We ran r2SCAN on Ba2SrCr2O6 (I4/mmm) and found that its net magnetic moment is 0.5 μB/atom.
We ran PBE+U on Ba₃TiCr₂O₉ (P6₃/mmc) and found that its largest spin moment on one atom is 2.080 μB.
We ran PBE0@PBE on Cd₄S₂TeSe (Pmm2) (Pm site ordering, fraction of unlike pairs = 62%) and found that its theoretical band gap is 1.9 eV.
We ran r2SCAN on Cd₄SSeTe₂ (Pm) and found that its hole mass (harmonic mean over directions) is 0.270 m_e.